First-principles data

| Crystal | Case | Theory | Remark | ΔE_removal at the most favorable site found, with any ligands drawn from the surface [eV] |
|---|---|---|---|---|
| N-adsorbed Rh(100) (θ = 0.9 N/nm², initially adsorbate-free surface) | removal of one surface atom as Rh(g), 1.15 nm² supercell | r2SCAN+rVV10 | not checked against measurements; an upper bound; its electronic state is in doubt | 6.37 |
| Ge(100)-(2×1) with singly Cl-capped dimer atoms and 0.8 O/nm² adsorbed | removal of one surface atom as GeO(g), 1.28 nm² supercell | rev-vdW-DF2//r2SCAN+rVV10 | not checked against measurements; a rebuilt layer, which a real surface needn't reach; an upper bound | 2.79 |
| N adsorbed on clean Si(100)-p(2×2) with tilted dimers, 10.2 atoms/nm² | removal of one surface atom as Si(g), 1.18 nm² supercell | RPBE//r2SCAN+rVV10 | not checked against measurements; a rebuilt layer, which a real surface needn't reach; an upper bound | 3.42 |
| initially pristine α-Al2O3(0001) after substitution of 2 Cl for each of 2.9 O atoms per nm² | removal of one surface atom as AlCl3(g), 1.37 nm² supercell | HSE06//r2SCAN+rVV10 | not checked against measurements; a rebuilt layer, which a real surface needn't reach; an upper bound | 4.75 |
| 4H-SiC(0001) surface with every top-layer Si capped by one H, after 9.2 H per nm² are exchanged for I | removal of one surface atom as CI4(g), 0.98 nm² supercell | r2SCAN+rVV10 | not checked against measurements; a rebuilt layer, which a real surface needn't reach; an upper bound; on the hexagonally stacked one of this polytype's two terraces | 7.00 |
| I-adsorbed ZrN(100) (θ = 2.4 I/nm², initially adsorbate-free surface) | removal of one surface atom as Zr(g), 0.84 nm² supercell | r2SCAN+rVV10 | not checked against measurements; an upper bound | 9.04 |
| rearranged form of amorphous Si3N4 with NH2 and NH, after adsorbing 1.7 HCl per nm² | removal of one surface atom as NH3(g), 1.16 nm² cell | rev-vdW-DF2//r2SCAN+rVV10 | not checked against measurements; a rebuilt layer, which a real surface needn't reach; an upper bound; one patch of a glass that a learned potential made; the starting surface has a lower form | 1.62 |